Computed values

| crystal | space group | system | method | result |
|---|---|---|---|---|
| Ca2NbNi3As4 | C222 | Pb substituting for As (site 3 of 3), 1 in 12 | GGA-PBEsol | DOS near E_F (about ±0.4 eV) 0.491 states/eV per atom |
| WMnPd14 | P4/mmm | neutral W-on-Pd antisite (site 4 of 5), 32-atom cell | GGA-PBEsol | DOS near E_F (about ±0.4 eV) 0.921 states/eV per atom; spin polarization around the Fermi energy 2.32 %; net spin magnetization integrated over the cell 7.503 Bohr magnetons; maximum local spin moment 3.652 Bohr magnetons |
| IrZnGa4 | I4/mcm | neutral Zn-on-Ga antisite, 24-atom cell | HSE | DOS near E_F (about ±0.4 eV) 0.346 states/eV per atom |
| ZnSrSb2 | P4/nmm, No. 129 | neutral Sb monovacancy (VSb) (8-fold site), 32-atom simulation cell | r²SCAN+SOC | DOS near E_F (about ±0.4 eV) 0.218 states/eV per atom |